First-principles data

BaSrBiF [No. 129], in the BaCaBiF lattice; PET-MAD-S 1.6 (machine-learned potential); lowest optical phonon at the zone centre (negative if imaginary): 48.03 cm⁻¹
HfZr<sub>2</sub>NbN<sub>4</sub> [No. 156]; r2SCAN meta-GGA; volume: 11.6 Å³/atom
La<sub>3</sub>FeBi [No. 160], under biaxial strain of -2% in the (0001) plane; MACE-MPA-0 (machine-learned potential); volume: 29.1 Å³/atom
TeF<sub>6</sub> (tellurium hexafluoride) [No. 229], at a pressure of 8 GPa; CHGNet 0.3.0+D3(BJ) (machine-learned potential); lowest optical phonon at the zone centre (negative if imaginary): -154.4 cm⁻¹